| Compound | Symmetry | Case | Method | Remark | Net magnetic moment [μB/atom] | experimental value |
|---|---|---|---|---|---|---|
| gadolinium silver chloride GdAgCl4 | Pbcn, No. 60 | - | PBE+U | - | 1.17 | - |
| Pt3Fe intermetallic | P4/mmm, No. 123 | - | PBE | - | 0.00 | Pt3Fe (disordered, Fm-3m): saturation moment per atom = 1 μB (disordered by plastic deformation, 24.9 at.% Fe) |
| LaYCo4Au4As4 | Pm | - | PBEsol | - | 0.08 | - |
| Cu2FeSSe2 | P3m1, No. 156 | - | PBE | - | 0.29 | - |
| CoAg | Fdd2 | - | SCAN | - | 0.96 | - |
| lead zirconium vanadium oxide Pb5ZrV4O15 | Pmm2, No. 25 | - | PBE+U | - | 0.00 | - |
| Ti13Co8Al9 intermetallic | R3m, No. 160 | - | PBE | - | 0.08 | - |
| YbMn2SbBi | P3m1, No. 156 | [0001] axis strained uniaxially by +0.8% | PBEsol | 4f moments left out | 0.00 | - |
| RuCo3 intermetallic | R-3m, No. 166 | biaxially strained by -3% in the (0001) plane | optB88-vdW | - | 0.94 | - |
| NiFe intermetallic | Cm, No. 8 | biaxially strained by -2% in the (001) plane | PBE | - | 1.62 | unstrained Fe0.5Ni0.5 (alloy, Fm-3m): saturation moment per atom = 1.56 μB (single crystal, 300 K, disordered, volume magnetization) |
| SmLa intermetallic | R-3m, No. 166 | - | PBEsol | - | 3.20 | - |
| calcium nickel silicide CaNi4Si | P6/mmm, No. 191 | - | PBE | - | 0.00 | - |
| palladium cobalt boride PdCoB | Fmmm, No. 69 | - | PBEsol | - | 0.35 | - |
| copper iron diselenide | P3m1, No. 156 | biaxially strained by +1.5% in the (0001) plane | LDA | - | 0.93 | - |
| Co2NiCu intermetallic | Cm, No. 8 | - | PBEsol | - | 0.96 | - |
| FeNiP2S6 | C2, No. 5 | - | HSE06 | - | 0.20 | - |